## Nb2TaAu2 (I4/mmm), on the lattice of Nb2VAu2
PET-MAD-S 1.6 (machine-learned potential) results
elastic modulus C44: 87.30 GPa
ν_VRH: 0.352
longitudinal sound velocity v_l (polycrystalline): 4.416 km s⁻¹
isotropic aggregate V_S: 2.110 km s⁻¹
Debye characteristic temperature from elastic data: 275.5 K

## VTaMoIr (F-43m)
PBEsol results
elastic modulus C44: 107.1 GPa
ν_VRH: 0.318
longitudinal sound velocity v_l (polycrystalline): 5.389 km s⁻¹
isotropic aggregate V_S: 2.784 km s⁻¹
Debye characteristic temperature from elastic data: 377.1 K